IrCoCu2Al4 (space group Cmm2), neutral Co vacancy, 32-atom cell, from the pure elements / PBE / energy of formation 2.1 eV
Zn2Li3SbO6 (space group C2/m, #12), neutral lithium antisite on the zinc site (Li_Zn), 36-atom cell, from the pure elements / PBE / energy of formation 0.2 eV